Simulation summary

At the PET-MAD, on structures that it relaxed and DFT didn't level, the (210) facet of Nb2TcRhAs2 in P2_1/m (remark: on (210), nearest to Tc) shows an activation energy for N2* dissociation (ML potential energies and geometries) of 0.85 eV and a transition-state energy for N2 dissociation (MLIP energies and geometries) of -0.40 eV.
At the r2SCAN+rVV10 level, the (11-20) facet of Th2N3H in P3m1 shows a γ_surf of 1.30 J/m2.
At the DD-r2SCANH with spin-orbit coupling level, TlBiO2 in P2_1/m shows a difference between the lowest direct and fundamental band gaps (E_dir − E_g) in DD-r2SCANH of 0.78 eV.
According to r2SCAN, TbIrSi3 in I4mm has a ρ of 8.48 g/cc, an energy above the lowest-energy combination of other phases of -4 meV per atom and a DOS(E_F) of 0.26 per eV per atom.
At the r2SCAN level, Nd3CuAl5 in Imma (remark: 4f moments left out) shows a magnetization M of 0.00 μB/atom.
At the VASP (PBE+U) level, GaN containing strontium as an impurity shows a trap level above the valence band edge of 0.9905 eV, a hole capture barrier of 0.154 eV, a log10 hole capture coefficient of -7.11 cm³/s and a radiative electron capture coefficient of 0.101 10⁻¹³ cm³/s.
According to vdW-DF3-opt2, Sc2PCl2 in R-3m has a ΔH_f of -2.03 eV atom⁻¹.
At the r2SCAN level, Au5Sn in P-62m shows a magnetization M of 0.00 μB/atom.
According to r2SCAN+rVV10, Zn3As2O6 in Pbam has a magnetization M of 0.00 μB/atom.
At the RPBE level, the (01-11) surface of Pt2In3 in P-3m1 shows an energy of adsorption of COOH (GGA-RPBE) of -0.28 eV, an energy of adsorption of HCOO (GGA-RPBE) of -0.87 eV and an E_ads(COOH) − E_ads(HCOO) (RPBE) of 0.58 eV.
According to PBEsol against the same mixture, YTi6Rh3 in Cmcm (compare: mixture) has a ΔE vs. competing-phase mixture (PBEsol) of 30 meV per atom.
At the DFT code (PBEsol) level, ZrO2: monoclinic ZrO2 with 3 O removed, in charge state +1, structure 4c6fad shows an energy relative to the starting structure of 0.18 eV.